Simulation summary

Calculations on FrLiHgSe$_2$(100) (I$\bar{4}$m2) (8.8 Å film) with TASK yield a conduction band minimum below the vacuum level of 2.72 eV.